Relaxed structures from a DFT study of AlH(CH3)2 adsorbed on Al/Ir-terminated IrAl(110) precovered with 7.8 CH3 per nm²

They can include metastable forms and reference structures, such as a clean host or a free molecule. Learned potentials proposed many of the starting structures, and made any amorphous part.

A slab (Al33C10H31Ir32), relaxed in rev-vdW-DF2 with the first 32 atoms held:
106
Lattice="10.4141 0 0 -3.4714 9.8185 0 0 0 25" pbc="T T F"
Ir 0.868 1.227 6
Al 3.471 1.227 6
Ir 6.075 1.227 6
Al 8.678 1.227 6
Al 0 3.682 6
Ir 2.603 3.682 6
Al 5.207 3.682 6
Ir 7.81 3.682 6
Ir -0.868 6.136 6
Al 1.736 6.136 6
Ir 4.339 6.136 6
Al 6.943 6.136 6
Al -1.736 8.591 6
Ir 0.868 8.591 6
Al 3.471 8.591 6
Ir 6.075 8.591 6
Al 0 0 8.126
Ir 2.603 0 8.126
Al 5.207 0 8.126
Ir 7.81 0 8.126
Ir -0.868 2.455 8.126
Al 1.736 2.455 8.126
Ir 4.339 2.455 8.126
Al 6.943 2.455 8.126
Al -1.736 4.909 8.126
Ir 0.868 4.909 8.126
Al 3.471 4.909 8.126
Ir 6.075 4.909 8.126
Ir -2.603 7.364 8.126
Al 0 7.364 8.126
Ir 2.603 7.364 8.126
Al 5.207 7.364 8.126
Ir 0.858 1.234 10.212
Ir 6.092 1.217 10.204
Ir 2.621 3.67 10.207
Ir 7.794 3.693 10.207
Ir -0.848 6.122 10.204
Ir 4.322 6.149 10.208
Ir 0.85 8.603 10.207
Ir 6.09 8.58 10.207
Al 3.474 1.232 10.306
Al 8.679 1.227 10.306
Al 0.001 3.68 10.305
Al 5.205 3.682 10.305
Al 1.735 6.135 10.303
Al 6.943 6.14 10.302
Al -1.74 8.585 10.303
Al 3.471 8.593 10.304
Ir 2.601 -0.001 12.402
Al 5.202 0.01 12.401
Ir 7.787 0.014 12.39
Al 10.397 0.002 12.414
Al 1.728 2.465 12.409
Ir 4.324 2.474 12.395
Al 6.935 2.463 12.41
Ir 9.544 2.455 12.401
Ir 0.849 4.923 12.39
Al 3.461 4.916 12.412
Ir 6.075 4.914 12.395
Al 8.671 4.917 12.41
Al -0.012 7.364 12.402
Ir 2.599 7.365 12.395
Al 5.197 7.375 12.416
Ir 7.785 7.375 12.383
C 4.834 2.147 14.487
C 9.151 2.728 14.521
C 1.312 4.594 14.49
C 5.698 5.201 14.517
C -2.079 6.958 14.452
C 2.199 7.645 14.511
C 4.768 9.509 14.493
C 2.401 0.147 14.556
H 9.212 0.077 14.826
H 4.828 1.097 14.812
H 5.797 2.577 14.8
H 1.263 3.543 14.809
H 2.284 4.99 14.819
H 8.275 5.902 14.759
H 5.766 6.247 14.848
H 1.237 7.234 14.847
H -1.085 7.318 14.761
H 4.71 8.461 14.821
H 2.254 8.691 14.845
H 2.443 1.19 14.89
H 8.179 2.338 14.852
H -1.184 3.77 14.858
H 4.731 4.803 14.856
H -2.024 9.505 14.86
H 7.466 0.244 15.047
H 6.483 4.643 15.048
H 2.987 7.096 15.047
H -0.233 9.413 15.008
H -0.49 2.155 15.055
H 4.052 2.668 15.061
H 0.537 5.137 15.053
H 7.594 7.501 15.057
H -3.26 9.294 16.891
H 1.356 2.538 17.002
H -0.572 7.46 17.181
Al -1.754 9.78 17.186
H 3.061 2.178 17.379
H 0.627 8.759 17.41
C 2.021 1.868 17.57
C -0.397 8.436 17.661
H 1.824 2.067 18.639
H -0.41 8.258 18.75

A slab (Al33C10H31Ir32), relaxed in rev-vdW-DF2 with the first 32 atoms held:
106
Lattice="10.4141 0 0 -3.4714 9.8185 0 0 0 25" pbc="T T F"
Ir 0.868 1.227 6
Al 3.471 1.227 6
Ir 6.075 1.227 6
Al 8.678 1.227 6
Al 0 3.682 6
Ir 2.603 3.682 6
Al 5.207 3.682 6
Ir 7.81 3.682 6
Ir -0.868 6.136 6
Al 1.736 6.136 6
Ir 4.339 6.136 6
Al 6.943 6.136 6
Al -1.736 8.591 6
Ir 0.868 8.591 6
Al 3.471 8.591 6
Ir 6.075 8.591 6
Al 0 0 8.126
Ir 2.603 0 8.126
Al 5.207 0 8.126
Ir 7.81 0 8.126
Ir -0.868 2.455 8.126
Al 1.736 2.455 8.126
Ir 4.339 2.455 8.126
Al 6.943 2.455 8.126
Al -1.736 4.909 8.126
Ir 0.868 4.909 8.126
Al 3.471 4.909 8.126
Ir 6.075 4.909 8.126
Ir -2.603 7.364 8.126
Al 0 7.364 8.126
Ir 2.603 7.364 8.126
Al 5.207 7.364 8.126
Ir 0.863 1.23 10.21
Ir 6.075 1.226 10.21
Ir 2.617 3.672 10.207
Ir 7.816 3.679 10.205
Ir -0.871 6.14 10.21
Ir 4.341 6.136 10.209
Ir 0.882 8.581 10.206
Ir 6.081 8.587 10.206
Al 3.467 1.218 10.297
Al 8.675 1.223 10.303
Al 0.004 3.689 10.299
Al 5.212 3.686 10.303
Al 1.732 6.128 10.301
Al 6.939 6.133 10.303
Al -1.731 8.598 10.298
Al 3.477 8.595 10.305
Ir 2.571 0.018 12.369
Al 5.195 0.015 12.409
Ir 7.788 0.021 12.392
Al 10.399 0.032 12.419
Al 1.701 2.459 12.415
Ir 4.309 2.467 12.394
Al 6.916 2.459 12.405
Ir 9.518 2.482 12.397
Ir 0.836 4.928 12.376
Al 3.457 4.931 12.406
Ir 6.052 4.929 12.394
Al 8.665 4.941 12.413
Al -0.026 7.37 12.419
Ir 2.577 7.376 12.401
Al 5.18 7.369 12.411
Ir 7.785 7.392 12.398
C 1.47 4.459 14.401
C -0.248 9.353 14.386
C 9.318 2.654 14.545
C 6.566 4.582 14.472
C 7.601 7.558 14.547
C 4.853 9.483 14.465
C 4.222 2.512 14.556
C 2.465 7.434 14.559
H 1.425 3.402 14.71
H 2.459 4.835 14.703
H -0.285 8.293 14.687
H 0.747 9.717 14.688
H 9.291 0.079 14.782
H 6.554 3.532 14.795
H 7.529 5.004 14.791
H 4.828 8.433 14.786
H 3.273 2.034 14.853
H 8.374 2.236 14.912
H 4.268 3.542 14.922
H -1.021 3.691 14.894
H 1.532 6.993 14.927
H 6.653 7.151 14.919
H 2.541 8.457 14.941
H -2.72 8.591 14.902
H 2.491 0.056 15.02
H 7.549 0.191 15.042
H 5.066 1.947 14.977
H -0.278 2.091 15.016
H 0.735 4.988 15.026
H 5.785 5.104 15.045
H 3.295 6.858 14.994
H -2.002 6.977 15.009
H 1.902 1.736 16.72
Al 3.386 2.245 17.106
H 2.961 4.819 17.059
H 1.141 9.76 17.099
H 5.77 1.265 17.396
H 4.674 4.473 17.416
C 4.746 0.911 17.604
C 3.639 4.135 17.593
H 4.702 0.711 18.689
H 3.444 4.276 18.67

A slab (Al33C10H31Ir32), relaxed in rev-vdW-DF2 with the first 32 atoms held:
106
Lattice="10.4141 0 0 -3.4714 9.8185 0 0 0 25" pbc="T T F"
Ir 0.868 1.227 6
Al 3.471 1.227 6
Ir 6.075 1.227 6
Al 8.678 1.227 6
Al 0 3.682 6
Ir 2.603 3.682 6
Al 5.207 3.682 6
Ir 7.81 3.682 6
Ir -0.868 6.136 6
Al 1.736 6.136 6
Ir 4.339 6.136 6
Al 6.943 6.136 6
Al -1.736 8.591 6
Ir 0.868 8.591 6
Al 3.471 8.591 6
Ir 6.075 8.591 6
Al 0 0 8.126
Ir 2.603 0 8.126
Al 5.207 0 8.126
Ir 7.81 0 8.126
Ir -0.868 2.455 8.126
Al 1.736 2.455 8.126
Ir 4.339 2.455 8.126
Al 6.943 2.455 8.126
Al -1.736 4.909 8.126
Ir 0.868 4.909 8.126
Al 3.471 4.909 8.126
Ir 6.075 4.909 8.126
Ir -2.603 7.364 8.126
Al 0 7.364 8.126
Ir 2.603 7.364 8.126
Al 5.207 7.364 8.126
Ir 0.87 1.235 10.2
Ir 6.084 1.237 10.246
Ir 7.825 3.666 10.198
Ir -0.865 6.129 10.181
Ir 4.316 6.149 10.213
Ir 0.844 8.617 10.192
Ir 6.087 8.575 10.198
Al 3.486 1.246 10.316
Al 8.691 1.214 10.303
Al -0.003 3.686 10.297
Ir 2.61 3.676 10.257
Al 5.197 3.675 10.302
Al 6.917 6.124 10.281
Al 1.739 6.156 10.285
Al -1.743 8.592 10.267
Al 3.487 8.577 10.295
Ir 6.052 4.902 12.331
Ir 7.806 7.341 12.308
Ir 2.621 7.378 12.341
Ir -0.857 2.448 12.402
Al 1.733 2.452 12.373
Al 6.982 2.459 12.425
Al 8.645 4.881 12.41
Ir 0.836 4.957 12.366
Al 3.485 4.985 12.43
Al -0.005 7.372 12.371
Ir -0.87 9.797 12.362
Al 1.745 9.786 12.374
Ir 4.369 9.771 12.385
Al 6.949 9.785 12.377
Ir 4.37 2.449 12.499
Al 5.229 7.337 12.813
C 3.085 2.914 14.213
C 5.599 2.139 14.316
H 1.975 2.824 14.268
C -2.074 6.879 14.349
C 1.831 8.05 14.278
H 6.712 2.119 14.383
C 2.39 0.06 14.509
C -0.568 2.187 14.521
C 0.587 5.097 14.5
H 5.453 7.171 14.546
H 0.775 7.874 14.536
C 4.55 9.599 14.539
H 3.26 3.928 14.59
H 8.263 5.825 14.637
H 1.991 9.108 14.557
H -1.084 7.201 14.695
H -0.311 1.165 14.822
H 5.302 1.202 14.813
H -0.402 4.78 14.848
H 1.771 0.889 14.867
H 0.194 2.853 14.928
Al 5.536 5.464 14.88
H 0.773 6.091 14.904
H 7.589 7.417 14.947
H 3.938 8.782 14.926
H -1.538 8.97 14.899
H 5.574 9.399 14.881
H 3.381 0.164 14.975
H 7.708 0.714 15.022
H 3.411 2.211 14.982
H 8.902 2.434 15.028
H 5.333 2.969 14.977
H 1.318 4.435 14.978
H 2.438 7.467 14.983
H 2.917 5.732 15.648
H 7.762 4.184 15.729
C 3.906 5.474 16.044
C 6.906 4.731 16.153
H 3.8 4.542 16.622
H 6.369 4.034 16.82
H 7.311 5.533 16.793
H 4.171 6.263 16.774

A slab (Al33C10H31Ir32), relaxed in rev-vdW-DF2 with the first 32 atoms held:
106
Lattice="10.4141 0 0 -3.4714 9.8185 0 0 0 25" pbc="T T F"
Ir 0.868 1.227 6
Al 3.471 1.227 6
Ir 6.075 1.227 6
Al 8.678 1.227 6
Al 0 3.682 6
Ir 2.603 3.682 6
Al 5.207 3.682 6
Ir 7.81 3.682 6
Ir -0.868 6.136 6
Al 1.736 6.136 6
Ir 4.339 6.136 6
Al 6.943 6.136 6
Al -1.736 8.591 6
Ir 0.868 8.591 6
Al 3.471 8.591 6
Ir 6.075 8.591 6
Al 0 0 8.126
Ir 2.603 0 8.126
Al 5.207 0 8.126
Ir 7.81 0 8.126
Ir -0.868 2.455 8.126
Al 1.736 2.455 8.126
Ir 4.339 2.455 8.126
Al 6.943 2.455 8.126
Al -1.736 4.909 8.126
Ir 0.868 4.909 8.126
Al 3.471 4.909 8.126
Ir 6.075 4.909 8.126
Ir -2.603 7.364 8.126
Al 0 7.364 8.126
Ir 2.603 7.364 8.126
Al 5.207 7.364 8.126
Ir 0.851 1.238 10.204
Ir 6.085 1.22 10.211
Ir 2.621 3.67 10.207
Ir 7.796 3.692 10.207
Ir -0.851 6.124 10.208
Ir 4.32 6.151 10.204
Ir 0.85 8.603 10.207
Ir 6.091 8.579 10.207
Al 3.468 1.222 10.306
Al 8.678 1.228 10.306
Al 0 3.68 10.304
Al 5.212 3.688 10.303
Al 1.736 6.138 10.303
Al 6.942 6.133 10.302
Al -1.734 8.591 10.305
Al 3.47 8.592 10.305
Ir -0.845 2.44 12.391
Al 1.741 2.445 12.402
Ir 4.341 2.455 12.401
Al 6.96 2.452 12.413
Al -1.726 4.898 12.416
Ir 0.872 4.908 12.395
Al 3.483 4.909 12.402
Ir 6.099 4.898 12.383
Ir 2.622 7.35 12.389
Al 0.009 7.357 12.412
Al 5.215 7.356 12.409
Ir 7.81 7.358 12.395
Al -3.464 9.81 12.41
Ir -0.853 9.8 12.395
Al 1.743 9.808 12.409
Ir 4.341 9.817 12.401
C 2.114 0.305 14.489
C 9.118 2.763 14.494
C 1.273 4.628 14.511
C 5.546 5.314 14.451
C -2.228 7.071 14.517
C 2.156 7.681 14.488
C 4.734 9.544 14.521
C 4.549 2.302 14.555
H 2.12 1.355 14.815
H 8.146 2.376 14.827
H 1.22 3.582 14.845
H -1.237 3.81 14.822
H 2.234 5.04 14.847
H 4.552 4.955 14.759
H 8.116 6.025 14.848
H 5.607 6.37 14.758
H 1.183 7.285 14.816
H 2.203 8.732 14.808
H -2.32 9.694 14.803
H 9.178 0.114 14.851
H 4.505 1.259 14.888
H 5.505 2.761 14.858
H -1.262 7.468 14.857
H 4.653 8.502 14.857
H -0.522 2.209 15.047
H 3.714 2.856 15.009
H 0.483 5.176 15.047
H 7.4 7.63 15.047
H 7.434 0.301 15.054
H 6.285 4.769 15.057
H 2.93 7.138 15.052
H -0.575 9.601 15.061
H 6.723 3.02 16.895
H 2.202 9.745 16.995
Al 5.231 2.489 17.185
H 3.976 4.771 17.177
H 3.956 0.23 17.363
H 2.82 3.435 17.415
C 4.984 0.573 17.562
C 3.834 3.792 17.662
H 5.181 0.376 18.63
H 3.845 3.974 18.75

A slab (Al33C10H31Ir32), relaxed in rev-vdW-DF2 with the first 32 atoms held:
106
Lattice="10.4141 0 0 -3.4714 9.8185 0 0 0 25" pbc="T T F"
Ir 0.868 1.227 6
Al 3.471 1.227 6
Ir 6.075 1.227 6
Al 8.678 1.227 6
Al 0 3.682 6
Ir 2.603 3.682 6
Al 5.207 3.682 6
Ir 7.81 3.682 6
Ir -0.868 6.136 6
Al 1.736 6.136 6
Ir 4.339 6.136 6
Al 6.943 6.136 6
Al -1.736 8.591 6
Ir 0.868 8.591 6
Al 3.471 8.591 6
Ir 6.075 8.591 6
Al 0 0 8.126
Ir 2.603 0 8.126
Al 5.207 0 8.126
Ir 7.81 0 8.126
Ir -0.868 2.455 8.126
Al 1.736 2.455 8.126
Ir 4.339 2.455 8.126
Al 6.943 2.455 8.126
Al -1.736 4.909 8.126
Ir 0.868 4.909 8.126
Al 3.471 4.909 8.126
Ir 6.075 4.909 8.126
Ir -2.603 7.364 8.126
Al 0 7.364 8.126
Ir 2.603 7.364 8.126
Al 5.207 7.364 8.126
Ir 0.86 1.242 10.204
Ir 6.083 1.235 10.249
Ir 7.82 3.668 10.196
Ir -0.857 6.123 10.18
Ir 4.318 6.148 10.209
Ir 0.846 8.616 10.193
Ir 6.085 8.577 10.199
Al 3.482 1.241 10.322
Al 8.687 1.212 10.306
Al -0.003 3.685 10.296
Ir 2.615 3.668 10.254
Al 5.196 3.672 10.302
Al 6.918 6.126 10.276
Al 1.744 6.157 10.284
Al -1.743 8.594 10.264
Al 3.49 8.578 10.296
Ir 6.057 4.898 12.327
Ir 7.798 7.345 12.292
Ir 2.634 7.381 12.35
Ir -0.853 2.456 12.408
Al 1.73 2.453 12.377
Al 6.98 2.458 12.423
Al 8.653 4.899 12.409
Ir 0.852 4.969 12.358
Al 3.496 4.981 12.419
Al 0 7.37 12.372
Ir -0.876 9.775 12.367
Al 1.736 9.778 12.384
Ir 4.369 9.772 12.394
Al 6.943 9.793 12.385
Ir 4.366 2.444 12.505
Al 5.238 7.33 12.832
C 3.085 2.877 14.228
C 5.593 2.143 14.32
H 1.972 2.802 14.273
C -1.995 6.823 14.298
C 1.923 8.002 14.332
H 6.705 2.142 14.387
C 2.239 0.036 14.501
C 0.897 5.083 14.497
C 4.576 9.602 14.545
C 9.514 2.504 14.554
H 3.264 3.882 14.631
H -1.938 5.757 14.568
H 5.498 7.142 14.565
H -1.05 7.264 14.647
H 0.92 7.669 14.641
H 1.965 9.075 14.595
H 5.302 1.202 14.813
H 1.752 5.679 14.805
H -1.826 9.008 14.845
H 1.713 0.931 14.852
H -0.821 3.524 14.928
Al 5.605 5.431 14.895
H 0.001 5.545 14.927
H 7.618 7.241 14.925
H 4.243 8.633 14.921
H 5.607 9.745 14.895
H 3.21 0 15.021
H 7.428 0.546 15.033
H -0.064 1.926 14.983
H 3.397 2.147 14.977
H 8.598 2.067 14.955
H 5.316 2.966 14.986
H 0.989 4.099 14.961
H 2.643 7.517 15.005
H 7.887 4.215 15.741
H 3.082 5.806 15.968
C 7.013 4.738 16.145
C 4.074 5.4 16.187
H 3.932 4.411 16.653
H 6.49 4.032 16.813
H 7.38 5.56 16.783
H 4.506 6.047 16.976

A slab (Al33C10H31Ir32), relaxed in rev-vdW-DF2 with the first 32 atoms held:
106
Lattice="10.4141 0 0 -3.4714 9.8185 0 0 0 25" pbc="T T F"
Ir 0.868 1.227 6
Al 3.471 1.227 6
Ir 6.075 1.227 6
Al 8.678 1.227 6
Al 0 3.682 6
Ir 2.603 3.682 6
Al 5.207 3.682 6
Ir 7.81 3.682 6
Ir -0.868 6.136 6
Al 1.736 6.136 6
Ir 4.339 6.136 6
Al 6.943 6.136 6
Al -1.736 8.591 6
Ir 0.868 8.591 6
Al 3.471 8.591 6
Ir 6.075 8.591 6
Al 0 0 8.126
Ir 2.603 0 8.126
Al 5.207 0 8.126
Ir 7.81 0 8.126
Ir -0.868 2.455 8.126
Al 1.736 2.455 8.126
Ir 4.339 2.455 8.126
Al 6.943 2.455 8.126
Al -1.736 4.909 8.126
Ir 0.868 4.909 8.126
Al 3.471 4.909 8.126
Ir 6.075 4.909 8.126
Ir -2.603 7.364 8.126
Al 0 7.364 8.126
Ir 2.603 7.364 8.126
Al 5.207 7.364 8.126
Ir 0.884 1.221 10.183
Al 3.478 1.236 10.25
Ir 6.077 1.226 10.182
Ir 2.604 3.694 10.201
Ir 7.807 3.694 10.245
Ir -0.882 6.164 10.248
Ir 0.853 8.604 10.223
Ir 6.08 8.564 10.238
Al 8.681 1.225 10.26
Al 0.003 3.682 10.275
Al 5.218 3.679 10.302
Al 1.735 6.144 10.3
Ir 4.358 6.104 10.252
Al -1.751 8.578 10.294
Al 3.463 8.587 10.283
Al 6.944 6.127 10.354
Al -0.007 0.045 12.344
Ir 7.825 0.017 12.338
Ir 4.323 2.36 12.334
Ir 9.55 2.429 12.327
Ir 2.584 0.034 12.357
Al 6.918 2.379 12.379
Al 1.737 2.504 12.37
Al -1.724 4.878 12.372
Ir 0.852 4.893 12.38
Al 3.444 4.872 12.412
Al 0.036 7.383 12.421
Ir 2.619 7.38 12.39
Al 5.199 7.38 12.376
Al 1.751 9.792 12.426
Ir 6.072 4.832 12.532
Ir -2.591 7.404 12.532
H 2.086 0.29 13.909
H 8.399 4.29 14.341
C 7.292 4.374 14.323
H 3.665 5.013 14.342
C 4.779 4.992 14.3
C -1.304 7.223 14.32
C 6.595 7.835 14.317
H 5.487 7.917 14.338
C 7.421 0.409 14.436
C -0.316 1.978 14.386
H -0.189 7.195 14.355
C 0.724 4.861 14.526
C 2.795 7.356 14.534
H 9.987 0.927 14.693
Al 3.692 1.455 14.654
H 7.547 1.457 14.743
H 0.688 2.291 14.703
H 6.429 0.094 14.776
H 6.969 3.42 14.772
H 6.915 8.783 14.777
H 5.004 4.093 14.878
H 1.49 4.196 14.929
H -0.235 4.479 14.893
H 5.054 5.884 14.876
H -1.579 6.324 14.884
H 3.755 7.736 14.901
H -1.531 8.117 14.906
H 9.383 2.547 15.001
H 7.043 5.17 15.036
H 0.881 5.846 14.97
H 2.647 6.363 14.961
H 6.838 7.031 15.021
H 2.034 8.007 14.967
H 4.687 9.652 15.017
H 0.642 8.759 15.602
H 2.96 3.808 15.931
C 0.627 9.798 15.943
C 3.086 2.732 16.083
H 5.014 0.16 16.531
H 2.161 2.347 16.546
H 3.258 0.056 16.659
H 3.877 2.607 16.846
